[r2SCAN on HSE06 geometries] monoclinic ZrO2 (P21/c), Ga on Zr's site next to Nb on Zr's site, charge +1, spin 1/2, about C1 symmetry, nucleus: O with 1 Ga at 1.91 Å and 2 Zr at 2.04 to 2.15 Å, 2.74 Å from the atom with the most spin (remark: a lower, rearranged state exists): quadrupole coupling eQVzz/h of ¹⁷O = -2.17 MHz, net spin on the atom (in its Voronoi cell) = 0.036 electrons
[r2SCAN on HSE06 geometries] polar orthorhombic HfO2 (Pca2_1), Ti-C pair (Ti(Hf)–C(O)), charge +1, spin 1/2, on the O site with 3 Hf at a mean 2.10 Å, about C1 symmetry, nucleus: O with 1 C at 1.41 Å, 2 Hf at 2.18 to 2.42 Å and 1 Ti at 2.20 Å, 1.41 Å from the atom with the most spin (remark: this charge is never the stable one; the electron may be partly the host's own): quadrupole coupling eQVzz/h of ¹⁷O = -6.53 MHz, net spin on the atom (in its Voronoi cell) = 0.085 electrons
[r2SCAN on HSE06 geometries] α-Al2O3 (R-3c), Zn-C pair (Zn(Al)–C(Al)), charge +3, spin 3/2, about C3 symmetry, nucleus: O with 4 Al at 1.87 to 2.00 Å, 2.28 Å from the atom with the most spin, mean of 3 alike (remark: a state with opposed spins is lower; the ground state is unsure): quadrupole coupling eQVzz/h of ¹⁷O = 3.22 MHz, net spin on the atom (in its Voronoi cell) = 0.168 electrons